binary-encounter-Bethe (BEB) theory on Hartree-Fock orbitals with an ωB97M-V threshold run on gaseous Si(OMe)2(OtBu), name: (tert-butoxo)dimethoxosilicon (remark: this method missed its lab check) finished: peak electron-impact total ionization cross section (TICS) = 22.7 Å²
B2GP-PLYP-D3(BJ)//ωB97X-D3(BJ) run on gas-phase dissociative electron attachment e⁻ + Cr(CO)4(SMe2) → Cr(CO)4⁻ + Me2S (remark: not checked against measurements; spin-contaminated) finished: 0 K thermochemical threshold energy = 0.10 eV
r2SCAN+rVV10 run on fluorinated bixbyite Y₂O₃(111) (3.1 bridging F/nm²) after adsorption of 0.5 HF/nm², removal of one surface atom as YF3(g), 1.94 nm² surface cell (remark: not checked against measurements; an upper bound) finished: minimum removal energy over the sites sampled, any ligands coming from the surface = 8.60 eV
r2SCAN on r2SCAN+rVV10 geometries run on unsupported 6-cation-layer ZrO₂ (101) slab cleaved from the tetragonal P42/nmc phase, indices referred to a 3.6 × 3.6 × 5.2 Å cell, clean surfaces, 2 Sm substituting for Zr and 1 O vacancy per 45 Å² surface cell, dopants in the second cation layer from the surface (remark: the same calculation in r2SCAN+rVV10 missed its lab check; the doped film is only metastable with the dopants in the middle) finished: E_seg, energy with the dopants at the segregated site minus that with them at the film center = -0.431 eV per Sm
DFT-r2SCAN run on Sn-doped AlP (F-43m, 7.6×10²⁰ cm⁻³, 3.12% of Al sites substituted), periodically repeated neutral dopants, lattice constants fixed at the undoped r2SCAN values (remark: the same calculation in HSE06 missed its lab check) finished: spin-orbit correction to the optical effective mass m*_opt in a rigid-band model of the pristine host at equal electron density = 0.0 %
DFT-r2SCAN run on Bi substituting for Ta in amorphous Ta₅₀N₃₂O₁₈, site-averaged (remark: not checked against measurements; a learned potential made the glass) finished: E_sub (vs. bulk Bi and bulk Ta) = 3.89 eV
DFT-HSE06 run on Si₂N₂O (disilicon dinitride oxide) (space group #36), Sb(Si), spin magnetic moments of 1 and 0 μB in charge states -2 and -3, respectively, metastable in charge state -3 (remark: one charge is never the lowest (negative U); the same atoms are lower as another defect) finished: mass-weighted atomic displacement between the relaxed -2 and -3 charge states = 2.92 amu^½ Å, maximum atomic displacement between charge states -2 and -3 = 0.46 Å
LC-ωPBE-D3(BJ)/SMD//B3LYP-D4 run on Si-Si bond cleavage in Si(SiH₃)₂F-SiH₃ (a cluster model of silicon) by NH₂O⁻ in aqueous solution, 3 added explicit waters, c(etchant) = 1 mol/L, along the associative path (remark: this method missed its lab check; no saddle was found, so a constrained structure stands in for it) finished: G(TS1) − G(separated reactants) for Si–O formation at 25 °C = 30.7 kJ/mol
DFT-HSE06 run on polar orthorhombic hafnia (space group #29), Ti(Hf), charge -2, spin 1, about C1 symmetry, nucleus: O with 3 Hf at 2.03 to 2.14 Å, 3.55 Å from the atom with the most spin (remark: the electron may be partly the host's own) finished: l = 1 component of the spin population in the atom's PAW sphere = 0.004 electrons
LAK ΔSCF on r2SCAN geometries run on a-In-Ga-O (cation ratio In:Ga = 3:1), O atom (neighbours Ga at 1.87 Å (which has 4 O), Ga at 2.12 Å (5 O), In at 2.16 Å (4 O), In at 2.38 Å (5 O); 2.46 Å from the defect) at interstitial H (charge -1; as H on metal; nearest metals In at 1.9 Å, In at 2.0 Å, Ga at 2.7 Å, In at 3.2 Å and In at 3.2 Å) (remark: not checked against measurements; a learned potential made the glass; usually not the lowest form at this charge; includes a lasting rearrangement of the glass; without the cell's charged background, about 0.2 eV higher per unit of positive charge) finished: O 1s chemical shift in binding energy, referenced to the average of all O sites in the defect-free film = 0.21 eV
PBEsol on r2SCAN+rVV10 geometries run on wurtzite Al₀.₆₇Sc₀.₃₃N(0001) film sandwiched between two Mo(110) electrodes under short-circuit boundary conditions, 8 cation planes thick, ordered alloy with zigzag chains of the rarer cation, bcc Mo strained to fit the film, single domain, with 1/3 F added for each outermost cation at its top interface (remark: not checked against measurements; an interface reacted) finished: polarisation-induced change in mean electron barrier Δφ_n (both interfaces, up state minus down state) = -0.04 eV, excess energy of the P↑ state over the P↓ state = -0.09 J m⁻²
PBE0-D3(BJ)//ωB97X-D3(BJ) run on the gas-phase dissociative electron attachment e⁻ + Sn(dmae)2 → Sn(dmae)⁻ (rearranged) + dmae, dmae: 2-dimethylaminoethoxo (remark: not checked against measurements) finished: 0 K thermochemical threshold energy = 3.39 eV
PBEsol ΔSCF on r2SCAN+rVV10 geometries run on (111) facet of In₂O₃ in the bixbyite structure, hydroxylated to 3.4 bridging OH per nm², surface In atom (bonded to 5 O; 1.4 Å below the adsorbate-free surface's top heavy atom) beside the adsorbed product of the step O-InMe2* + O3 → O-InMe(CH2-OOOH)* (earlier: InMe3 binds at O-H and loses Me as CH4), adsorbate coverage of 0.56 per nm² (remark: its lab check passed, but had no case like this; its calibration, in a metal, may not carry over; the product may have lower forms) finished: In 3d5/2 core ionization energy (relative to the vacuum level of the surface with no adsorbate, calibrated using one experimental peak) = 448.56 eV
RPBE on r2SCAN geometries run on Cu (copper) (space group #225), yttrium diffusion by exchange with a vacancy, substitutional on the Cu site, paired with V_Cu (remark: the same calculation in r2SCAN missed its lab check on differences between solutes) finished: diffusion activation energy at the equilibrium vacancy concentration = 1.08 eV, activation energy of diffusion at a fixed vacancy concentration = 0.12 eV
r2SCAN-D4//ωB97X-D3(BJ) run on gas-phase dissociative electron attachment e⁻ + MnCp(CO)(OH2) → Mn(CO)(OH2) + Cp⁻ (remark: not checked against measurements; a ground state's spin is unsure) finished: 0 K thermochemical threshold energy = 1.73 eV
r2SCAN on HSE06 geometries run on wurtzite AlN (space group P63mc), Na on Al's site, charge -1, spin 1/2, about Cs symmetry, nucleus: Na with 4 N at 2.17 to 2.22 Å, part of the defect, 2.22 Å from the atom with the most spin finished: sodium-23 electric quadrupole coupling constant eQV_zz/h = 5.76 MHz, Voronoi atomic spin population ρ = 0.026 electrons